Calculations on ordered ZnS$_{0.75}$Te$_{0.25}$ (Cm, no. 8) with Stillinger-Weber (force field) yield a volume per atom of 22.2 Å3/atom.